{"compound": "reaction [CH3][N]1[SiH]2[N]([CH3])[C]12[CH3]* → [CH3][N]1[Si]2[N]([CH3])[C]12[CH3]* + H* on Ni/Si-terminated NiSi(010) (axes b < a < c)", "method": "RPBE//rev-vdW-DF2", "remark": "it probably has a faster way to split; the top lies below the separated reactants or products", "energy of the transition state relative to the gas-phase reactant [eV]": -1.68}
{"compound": "Se-substituted SiGe (F-43m, 3.12% Se occupancy on the Ge site, 7.3×10²⁰ cm⁻³)", "system": "periodically doped ordered alloy, neutral impurities, r2SCAN cell parameters from before doping, excluding SOC", "method": "TASK on r2SCAN geometries", "remark": "not checked against measurements; its carriers are neither clearly free nor bound; the conduction band edge is ill-defined", "shift on doping of the lowest level into which the conduction band edge splits [eV]": -0.337, "spectral weight of the lowest level into which the conduction band edge splits [%]": 45, "shift on doping of the second-lowest level into which the conduction band edge splits [eV]": -0.015, "spectral weight of the second-lowest level into which the conduction band edge splits [%]": 20, "shift on doping of the third-lowest level into which the conduction band edge splits [eV]": 0.246, "spectral weight of the third-lowest level into which the conduction band edge splits [%]": 33}